First-principles data

| compound | symmetry | method | remark | elastic constant C44 [GPa] | Poisson's ratio (Hill average) | longitudinal speed of sound in a polycrystal [km/s] | transverse speed of sound in a polycrystal [km/s] | elastic Debye temperature [K] |
|---|---|---|---|---|---|---|---|---|
| FeCrAs₂ | P3̄m1 | MACE-MPA-0 (machine-learned potential) | doubtful: it relaxed to a cell whose proportions differ from the given one's by over 8% | 119.6 | 0.278 | 4.610 | 2.556 | 343.2 |
| Ga4Al2N5As | P3m1 | SevenNet-0 (machine-learned potential) | - | 23.01 | 0.329 | 5.742 | 2.898 | 410.5 |